DFT results

When SiTiN2 [R-3m] is calculated with PBE, the energy of formation is -0.93 eV/atom. We ran AM05 on Ca4SiGe7 [R3m] (remark: doubtful: it includes the strain energy of another functional's geometry) and found that its energy of formation is -0.48 eV/atom.